Computed values

## Ga2BP3 (space group P3m1)
LDA results
mean atomic volume: 17 Å³ per atom

## LiPt6Mg (space group P4/mmm)
PET-OMAD-S (machine-learned potential) results
mean atomic volume: 14 Å³ per atom

## InGa3O6 (space group Cm), -2% isotropic strain within the (010) plane
PBE results
mean atomic volume: 12 Å³ per atom

## TiIr2Al (space group P4/mmm)
MACE-MPA-0 (machine-learned potential) results
mean atomic volume: 14 Å³ per atom

## ZrZn3 (space group P63/mmc)
PBE results
mean atomic volume: 16 Å³ per atom

## Zn2C (space group Pnnm)
AM05 results
mean atomic volume: 12 Å³ per atom

## Ti3Fe2Ge (space group Fd-3m)
PBE results
mean atomic volume: 14 Å³ per atom

## GeSiO4 (space group C2221), +1% biaxial strain in the (010) plane
PBEsol results
mean atomic volume: 15 Å³ per atom

## LiZnC12 (space group P6/mmm)
PBE results
mean atomic volume: 13 Å³ per atom

## Hg2STe (space group P3m1)
Stillinger-Weber (force field) results
mean atomic volume: 29 Å³ per atom

## SnSi5C6 (space group C2), at 10 GPa
PBEsol results
mean atomic volume: 11 Å³ per atom

## Bi6TeSe5 (space group P3m1)
PBE+D3(BJ) results
mean atomic volume: 30 Å³ per atom